Simulation summary

When MoCd4 (Im-3m) (on the lattice of MoIn4) is calculated with LDA, the DOS near EF (about ±0.2 eV) is 0.798 states/eV per atom, the degree of spin polarisation around EF is -32.35 % and the max. atomic spin moment ms is 1.221 Bohr magnetons.
When cubic TiAg3Te4 (P-43m) is calculated with SCAN, the DOS near EF (about ±0.2 eV) is 0.879 states/eV per atom.
When tetragonal PtNi4 (I4/m) is calculated with PBEsol, the DOS near EF (about ±0.2 eV) is 1.488 states/eV per atom, the degree of spin polarisation around EF is -73.27 % and the max. atomic spin moment ms is 0.667 Bohr magnetons.
We ran LDA on orthorhombic W3Mn (Cmmm) and found that its DOS near EF (about ±0.2 eV) is 0.731 states/eV per atom, its mean Fermi velocity ⟨vF⟩ is 4.443 10⁵ m/s, its degree of spin polarisation around EF is 34.30 % and its max. atomic spin moment ms is 1.687 Bohr magnetons.
When tetragonal LaPdGe2Si (I4mm) is calculated with optB88-vdW, the DOS near EF (about ±0.2 eV) is 0.273 states/eV per atom.
We ran HSE12 on trigonal La3Sb2Te (P-3m1) (lattice fixed to that of Y3Sb2Te) and found that its DOS near EF (about ±0.2 eV) is 0.254 states/eV per atom.
We ran LDA (VWN) on Bi2O2Te (I4/mmm) and found that its DOS near EF (about ±0.2 eV) is 0.067 states/eV per atom.
We ran r²SCAN on orthorhombic NiCuIn (Imma) (lattice fixed to that of NiAuIn) and found that its DOS near EF (about ±0.2 eV) is 0.418 states/eV per atom, its max. atomic spin moment ms is 0.000 Bohr magnetons, its direction-averaged Drude plasma frequency is 3.304 eV and its ⟨ρλ⟩ (orientational average) is 22.24 10⁻¹⁶ Ω m².
When orthorhombic SrCuO2 (-3% (010) biaxial strain, out-of-plane dimension fixed) is calculated with r²SCAN (remark: doubtful: a missing or small moment may come from starting with too little spin, or none), the DOS near EF (about ±0.2 eV) is 0.167 states/eV per atom.
We ran HSE06 on tetragonal YCuGa5 (P4/mmm) and found that its DOS near EF (about ±0.2 eV) is 0.308 states/eV per atom.
When orthorhombic WRu3N4 (Cmm2) is calculated with HSE06, the DOS near EF (about ±0.2 eV) is 0.212 states/eV per atom.
We ran r2SCAN+SOC on orthorhombic TiMo2NbC4 (Pmm2) and found that its DOS near EF (about ±0.2 eV) is 0.413 states/eV per atom.
We ran PBEsol on orthorhombic NbGa (Cmmm) and found that its DOS near EF (about ±0.2 eV) is 0.452 states/eV per atom, its mean Fermi velocity ⟨vF⟩ is 5.353 10⁵ m/s, its Hill-averaged shear modulus GH is 58.46 GPa, its Young's modulus E in the Hill approximation is 156.1 GPa, its direction-averaged Drude plasma frequency is 5.642 eV and its ⟨ρλ⟩ (orientational average) is 10.39 10⁻¹⁶ Ω m².
We ran r2SCAN+SOC on Z-phase TaCrN (-0.5% (100) biaxial strain) and found that its DOS near EF (about ±0.2 eV) is 0.339 states/eV per atom, its elastic strain energy is 0.981 meV per atom and its average of the two in-plane principal stresses (tension taken as positive) is -2.931 GPa.
We ran AM05 on rhombohedral Sc2ZnAl3 (R-3m) (-0.75% (0001) biaxial strain) and found that its DOS near EF (about ±0.2 eV) is 0.715 states/eV per atom, its elastic strain energy is 1.457 meV per atom and its average of the two in-plane principal stresses (tension taken as positive) is -1.718 GPa.
When tetragonal LaCoIn5 (P4/mmm) is calculated with SCAN+rVV10, the DOS near EF (about ±0.2 eV) is 0.362 states/eV per atom.
We ran OFR2 on Sc2Si (Cmcm) (on the lattice of Y2Si) and found that its DOS near EF (about ±0.2 eV) is 0.723 states/eV per atom.
When hexagonal ZrAuAl (P-6m2) is calculated with LDA, the DOS near EF (about ±0.2 eV) is 0.640 states/eV per atom and the mean Fermi velocity ⟨vF⟩ is 3.924 10⁵ m/s.
When HfAg5 (P-62m) is calculated with HSE06, the DOS near EF (about ±0.2 eV) is 0.539 states/eV per atom.
When monoclinic Ag2CuZn (C2/m) is calculated with LDA, the DOS near EF (about ±0.2 eV) is 0.250 states/eV per atom and the mean Fermi velocity ⟨vF⟩ is 11.66 10⁵ m/s.
When trigonal Hf3C2P (P-3m1) is calculated with r2SCAN+D3(BJ)-ATM, the DOS near EF (about ±0.2 eV) is 0.178 states/eV per atom.
We ran HSE06 on CaGaN (P42/mmc) and found that its DOS near EF (about ±0.2 eV) is 0.296 states/eV per atom.
We ran r2SCAN+SOC on trigonal Y3Sb2Te (P-3m1) and found that its DOS near EF (about ±0.2 eV) is 0.295 states/eV per atom.
We ran HISS on rhombohedral Pd2Zn3 (R-3m) and found that its DOS near EF (about ±0.2 eV) is 0.147 states/eV per atom.
We ran HSE06 on orthorhombic PdTe5 (Cmmm) (at 1.5 GPa) (remark: doubtful) and found that its DOS near EF (about ±0.2 eV) is 0.278 states/eV per atom.
When cubic NiSiGe (F-43m) (lattice fixed to that of NiAlGe) is calculated with WC, the DOS near EF (about ±0.2 eV) is 0.342 states/eV per atom, the mean Fermi velocity ⟨vF⟩ is 7.488 10⁵ m/s and the max. atomic spin moment ms is 0.000 Bohr magnetons.
When monoclinic Ti2SiGe3 (Cm) is calculated with SCAN, the DOS near EF (about ±0.2 eV) is 0.512 states/eV per atom.
We ran PBEsol+D3(BJ) on monoclinic Ag3CuIn2 (Pm) and found that its DOS near EF (about ±0.2 eV) is 0.270 states/eV per atom.
We ran SOGGA on cubic Mg3Er (Fm-3m) and found that its DOS near EF (about ±0.2 eV) is 2.023 states/eV per atom, its mean Fermi velocity ⟨vF⟩ is 1.444 10⁵ m/s, its degree of spin polarisation around EF is -80.67 % and its max. atomic spin moment ms is 2.449 Bohr magnetons.
We ran HSE06 on VCrIr3Mn3 (P-6m2) (+1% uniaxial strain along [11-20]) (remark: doubtful: the cell isn't fully relaxed) and found that its DOS near EF (about ±0.2 eV) is 0.897 states/eV per atom, its elastic strain energy is -5.192 meV per atom and its uniaxial normal stress (compression negative) is -4.107 GPa.
When yuanjiangite (AuSn) (-1.2% (0001) biaxial strain) is calculated with r²SCAN, the DOS near EF (about ±0.2 eV) is 0.319 states/eV per atom, the mean Fermi velocity ⟨vF⟩ is 11.95 10⁵ m/s, the elastic strain energy is 3.407 meV per atom and the average of the two in-plane principal stresses (tension taken as positive) is -1.965 GPa.
When trigonal BaLaZn2Ge2 (P-3m1) is calculated with rMS-RPBEl, the DOS near EF (about ±0.2 eV) is 0.551 states/eV per atom.